DFT results

Compound; System; Theory; Remark; Result
reaction AlH3(N(CH3)3)* → AlH2(N(CH3)3)* + H* on Rh(111) precovered with 1.3 hfac per nm²; 1.57 nm² cell, hfac: hexafluoroacetylacetonate; harmonic transition-state theory on RPBE//rev-vdW-DF2; "it may split as it lands; may be too fast, as any rise to the separated fragments isn't counted"; "base-10 logarithm of the forward reaction rate constant in s⁻¹ at 200 °C 12.5; base-10 logarithm of the forward reaction rate constant in s⁻¹ at 300 °C 12.7; base-10 logarithm of the forward reaction rate constant in s⁻¹ at 400 °C 12.7"
N₂H₄* dissociation into NH₂NH* + H* on the Ir(211) surface at an acac coverage of 1.6 nm⁻²; 1.82 nm² cell, acac: acetylacetonate; harmonic transition-state theory on optB88-vdW//rev-vdW-DF2; "the same calculation in rev-vdW-DF2 missed its lab check on clean surfaces' barriers; the layer rearranges into a higher form than its reference, and a lower one may exist; the layer has a lower arrangement that the search missed; the layer rearranges into a lower form than its reference; the search may have missed a lower arrangement of the layer"; "base-10 logarithm of the forward reaction rate constant in s⁻¹ at 200 °C 6.0; base-10 logarithm of the forward reaction rate constant in s⁻¹ at 300 °C 7.3; base-10 logarithm of the forward reaction rate constant in s⁻¹ at 400 °C 8.2; log10 k_b (s⁻¹ per site, unit coverages) at 300 °C 3.4"
CH₃OH* dissociation into CH₂OH* + H* on the Ru(101̄5) surface at an acac coverage of 1.8 nm⁻²; 1.69 nm² cell, acac: acetylacetonate; harmonic transition-state theory on r2SCAN+rVV10//rev-vdW-DF2; the same calculation in rev-vdW-DF2 missed its lab check on clean surfaces' barriers; "base-10 logarithm of the forward reaction rate constant in s⁻¹ at 200 °C 4.8; base-10 logarithm of the forward reaction rate constant in s⁻¹ at 300 °C 6.1; base-10 logarithm of the forward reaction rate constant in s⁻¹ at 400 °C 7.1; log10 k_b (s⁻¹ per site, unit coverages) at 300 °C 4.5"
dissociation step H₂(a) → 2 H(a) over Mo(321) with an adlayer of 9.0 CO per nm²; 1.11 nm² surface supercell; harmonic transition-state theory on rev-vdW-DF2; "this method missed its lab check on clean surfaces' barriers; the layer has a lower arrangement that the search missed; the search may have missed a lower arrangement of the layer"; "base-10 logarithm of the forward reaction rate constant in s⁻¹ at 200 °C 11.6; base-10 logarithm of the forward reaction rate constant in s⁻¹ at 300 °C 11.8; base-10 logarithm of the forward reaction rate constant in s⁻¹ at 400 °C 12.0; log₁₀ of the reaction probability per gas-surface collision at 300 °C, without blocking by the layer -1.4"